Calculated properties

Within DFT (r2SCAN), interstitial B at the coincidence interface of NiAl(110) with bcc Ta(110) (most stable site, solute coverage 1 per 0.70 nm², surface-cell ratio 2:3, rotation angle 0°, Ta strain 0.1% and 0.1%) (remark: an idealized interface, with no sites tried inside the Ta) is found to have a minimum B-Ni distance from the solute of 2.02 angstrom, a minimum B-Al distance from the solute of 2.28 angstrom, a minimum B-Ta distance from the solute of 2.29 angstrom, a net atomic charge of the B solute (Bader) of -1.78 e and a B solute Voronoi volume of 9.7 Å3.